* clean Rh(100) surface after uptake of 10.5 S atoms/nm², simulation cell with a 1.15 nm² cross-section parallel to the surface: r²SCAN+rVV10 (remark: a rebuilt layer, which a real surface needn't reach; from a provisional projection; its electronic state is in doubt; r2SCAN+rVV10's magnetism here may be an artefact) pre-modification mean ICOHP of the Rh-Rh back bonds that survive, at surface Rh that becomes bonded to 2 added S -1.29 eV, mean ICOHP per intact Rh–Rh back bond in the modified surface, surface Rh carrying 2 added S -1.03 eV